First-principles data

Task: estimate the r2SCAN + transition-state theory result for H at an interstitial site in amorphous In-Sn oxide (In:Sn = 5:1 at. ratio) (155-atom sample no. 6) (remark: a learned potential made the glass; not checked against measurements).
Answer: kinetic isotope effect for diffusion, DH/DD, at 100 °C 2.5, kinetic isotope effect for diffusion, DH/DD, at 200 °C 2.0, kinetic isotope effect for diffusion, DH/DD, at 300 °C 1.7 and kinetic isotope effect for diffusion, DH/DD, at 400 °C 1.5